Computed values

WMoS4 (space group Cm); MACE-MPA-0+D3(BJ) (machine-learned potential); ΔHf -0.98 eV atom⁻¹
GeSi2N4 (space group P2_1/m); LDA (remark: doubtful: it includes the strain energy of another functional's geometry); ΔHf -1.14 eV atom⁻¹
TiW2 (space group P-3m1); PET-MAD-S 1.6 (machine-learned potential); ΔHf -0.14 eV atom⁻¹
Ti2NbVSi8 (space group C222); PW91 (remark: doubtful: it includes the strain energy of another functional's geometry); ΔHf -0.49 eV atom⁻¹